First-principles data

At the r2SCAN+rVV10 level, Ba2La4Bi3N2 (barium lanthanum bismuth nitride) [I4/mmm, no. 139] shows an interband ε2 (3 eV) of 11 and an interband ε2 (5 eV) of 9.1.

At the r2SCAN level, LiCo6P4 (lithium cobalt phosphide) [P-6m2, no. 187] shows a resistivity times mean free path along worst axis of 36.2 ×10⁻¹⁶ Ω m².

According to r2SCAN, CrB3 [R-3m] has a bulk over shear modulus of 0.97, a longitudinal sound speed of 10.4 km/s, a transverse sound speed of 6.88 km/s, a mean sound speed of 7.53 km/s, a Debye temperature of 1113 K and a minimum lattice thermal conductivity of 3.3 W/(m K).

At the r2SCAN level, Nb2Cr3Si (niobium chromium silicide) [P63/mmc, no. 194] shows a states at the Fermi level of 0.38 per eV per atom.